DFT results

r²SCAN molecular dynamics gives the recoil ejection of SiHBr from the surface of clean Si(100)-p(2×2) (buckled dimers) + 5.1 HBr/nm² (kick along the outward normal to the group SiHBr as a whole, which has 2 Si-Si bonds to the surface and whose Si lies 2.12 Å below the highest atom, 1.18 nm² cell at 0 K, one trajectory after a recoil of 10.37 eV) a magnetic moment summed over the atomic spheres of the SiHBr at 121.1 fs of 0.09 μ_B and a magnetic moment summed over the atomic spheres of the SiHBr at 147.5 fs of 0.00 μ_B.